First-principles data

compound & space group & system & functional & d$_{min}$(Pt–B), q = +2 [Å] & d$_{min}$(Pt–B), q = +1 [Å] & d$_{min}$(Pt–B), q = 0 [Å] & d$_{min}$(Pt–B), q = -2 [Å] \\
\hline
monoclinic B$_{4}$C & Cm, #8 & platinum interstitial defect (Pt$_{i}$) & DD-RSH-CAM & 1.97 & 1.96 & 2.01 & 1.99 \\